Simulation summary

r²SCAN gives an O atom (bonded to 2 Ga and 1 Zn; 2.88 Å from the defect) at an O vacancy holding one H (charge +1; as H on metal; the missing O was bonded to 1 Ga and 2 Zn; nearest metals Zn at 2.1 Å, Ga at 2.2 Å, Zn at 2.5 Å, Zn at 3.3 Å and Ga at 3.8 Å) in a-InGaZnO4 at a low density of 5.53 g/cm³ (remark: such values missed their lab check; a learned potential made the glass; includes a lasting rearrangement of the glass) a ¹⁷O quadrupolar coupling constant C_Q of 5.29 MHz and a η (EFG) of 0.52.